orthorhombic zinc monoantimonide / r2SCAN / maximum polar-mode LO frequency ωLO: 202 cm-1
orthorhombic LaAlO₃ (lanthanum aluminium oxide) [Cmcm, no. 63] / r2SCAN / maximum polar-mode LO frequency ωLO: 904 cm-1
triclinic Gd₂Si₂O₇ (gadolinium disilicate) [P1̄, no. 2] / r2SCAN and HSE06 / maximum polar-mode LO frequency ωLO: 1080 cm-1
orthorhombic PbIBr (lead bromoiodide) [Pnma, no. 62] / r2SCAN and r2SCAN+rVV10 / maximum polar-mode LO frequency ωLO: 145 cm-1
CuAu-ordered GaAlN₂ [P4̄m2, no. 115] / r2SCAN / maximum polar-mode LO frequency ωLO: 835 cm-1
triclinic CaLaMnSnO₆ [P1, no. 1] / r2SCAN+U and HSE06 / maximum polar-mode LO frequency ωLO: 718 cm-1
RbAgUSe3 [Cmcm] / r2SCAN+rVV10 and HSE06 / maximum polar-mode LO frequency ωLO: 202 cm-1
monoclinic Ba₃Mo₂O₈ [C2, no. 5] / r2SCAN+U and HSE06 / maximum polar-mode LO frequency ωLO: 838 cm-1
rhombohedral CaMgS₂ [R3̄m, no. 166] / r2SCAN / maximum polar-mode LO frequency ωLO: 379 cm-1
triclinic Cs₂GeP₄O₁₃ [P1̄, no. 2] / r2SCAN / maximum polar-mode LO frequency ωLO: 1327 cm-1
monoclinic Ba₂ScTaS₆ [P2₁/c, no. 14] / r2SCAN / maximum polar-mode LO frequency ωLO: 390 cm-1
orthorhombic RbPbPS₄ [P2₁2₁2₁, no. 19] / r2SCAN and r2SCAN+rVV10 / maximum polar-mode LO frequency ωLO: 587 cm-1
Al2VO(BO3)2 [R32] / r2SCAN+U and HSE06 / maximum polar-mode LO frequency ωLO: 1415 cm-1
monoclinic CaCuF₅ [C2/c, no. 15] / r2SCAN and HSE06 / maximum polar-mode LO frequency ωLO: 663 cm-1
monoclinic LiLa(CN₂)₂ [P2₁/m, no. 11] / r2SCAN / maximum polar-mode LO frequency ωLO: 2201 cm-1
orthorhombic CsNa₃P₄O₁₂·4H₂O [Imm2, no. 44] / r2SCAN / maximum polar-mode LO frequency ωLO: 3672 cm-1
LiZnP [F-43m] / r2SCAN / maximum polar-mode LO frequency ωLO: 427 cm-1
hexagonal MoBr₃ (molybdenum(III) bromide) [P6₃/mcm, no. 193] / r2SCAN+U+rVV10 and HSE06 / maximum polar-mode LO frequency ωLO: 263 cm-1
SnSe2 [I-42d] / r2SCAN and r2SCAN+rVV10 / maximum polar-mode LO frequency ωLO: 253 cm-1
rhombohedral CaBi₂PtO₆ [R3, no. 146] / r2SCAN / maximum polar-mode LO frequency ωLO: 666 cm-1
BaSe [Pm-3m] / r2SCAN and r2SCAN+rVV10 / maximum polar-mode LO frequency ωLO: 171 cm-1 [measured: BaSe (Fm-3m): zone-centre LO phonon = 156 cm⁻¹]
orthorhombic Zn₂GaTaN₄ [Pmn2₁, no. 31] / r2SCAN / maximum polar-mode LO frequency ωLO: 825 cm-1
orthorhombic Ba₄Se₃S [Pmmm, no. 47] / r2SCAN and r2SCAN+rVV10 / maximum polar-mode LO frequency ωLO: 217 cm-1
orthorhombic Ca₂MgMoN₄ [Pmn2₁, no. 31] / r2SCAN / maximum polar-mode LO frequency ωLO: 902 cm-1
layered perovskite Rb₂NiF₄ / r2SCAN+U and HSE06 / maximum polar-mode LO frequency ωLO: 450 cm-1
tetragonal AgCuAl₂Te₄ [I4̄2m, no. 121] / r2SCAN and r2SCAN+rVV10 / maximum polar-mode LO frequency ωLO: 356 cm-1
monoclinic Ba₂Zn(BO₃)₂ [C2/m, no. 12] / r2SCAN / maximum polar-mode LO frequency ωLO: 1331 cm-1
triclinic RbC₂N₇O₆ [P1̄, no. 2] / r2SCAN / maximum polar-mode LO frequency ωLO: 1667 cm-1
Ag2BeSiS4 [I-4] / r2SCAN / maximum polar-mode LO frequency ωLO: 569 cm-1
monoclinic Cu₂MgIn₂S₅ [Cm, no. 8] / r2SCAN / maximum polar-mode LO frequency ωLO: 397 cm-1
triclinic KNd(SO₄)₂ [P1̄, no. 2] / r2SCAN / maximum polar-mode LO frequency ωLO: 1260 cm-1
monoclinic Sn₂Se₃S [Pm, no. 6] / r2SCAN and r2SCAN+rVV10 / maximum polar-mode LO frequency ωLO: 307 cm-1